According to r2SCAN meta-GGA, orthorhombic Ca2Ag4Sn3Ge (Amm2, no. 38) has a D_calc of 6.638 g/cc, an average nearest-neighbor distance of 2.807 angstrom, an a-axis lattice constant of 6.401 angstrom, a lattice constant b of 6.340 angstrom, a c-axis lattice parameter of 11.60 angstrom and an average nearest-neighbor distance around Ge (CN = 5) of 2.625 angstrom.
At the DFT (PBEsol) level, the Sn_{Al} defect in tetragonal Rh4Al (I4/m, no. 87) (x_Sn = 16.7%) shows a DOS near EF (about ±0.4 eV) of 0.973 states/eV per atom.